Simulation summary

rev-vdW-DF2 run on the reaction Rh(CH2CHCH2)2* + H* → Rh(CH2CHCH2)* + CH3CHCH2* on Rh(211) (remark: the saddle is only one stage's, and another may be higher; DFT didn't follow the whole path; an earlier saddle may be higher) finished: Rh-C bond length in the transition state (breaking bond) = 2.72 Å, length of the forming C-H bond in the transition state = 1.43 Å, absolute value of the transition-state imaginary frequency, frozen slab = 757 1/cm, q_Bader(ads) at the TS = -0.25 e, ZPE(TS) − ZPE(reactant state) = -0.02 eV